{"compound": "wurtzite ZnO", "space_group": "P63mc", "system": "Ga on Zn's site next to N on O's site, charge +1, spin 1/2, about Cs symmetry, nucleus: Zn with 3 O at 1.93 to 1.94 Å and 1 N at 2.15 Å, 2.15 Å from the atom with the most spin", "method": "r²SCAN on HSE06 geometries", "⁶⁷Zn quadrupolar coupling constant CQ [MHz]": 32.6, "spin density integrated over the atom's Voronoi cell [electrons]": 0.055}